DFT results

Task: estimate the rev-vdW-DF2 result for orthorhombic Sn<sub>3</sub>GeSe<sub>4</sub> in Cmc2<sub>1</sub>.
Answer: alloy formation enthalpy from the Pnma parent compounds SnSe and GeSe 4.425 meV atom⁻¹ and harmonic average of the effective mass of holes over crystal directions 0.341 m0

Q: What does hybrid DFT (HSE06) give for SnGe7Se8 in Cm (remark: doubtful: it includes the strain energy of another functional's geometry)?
A: The alloy formation enthalpy from the Pnma parent compounds SnSe and GeSe is 0.883 meV atom⁻¹.